Calculated properties

(21-30) hexagonal NbZn2 surface (space group No. 194)
functional: DFT-r2SCAN
workfunction: 4.2 eV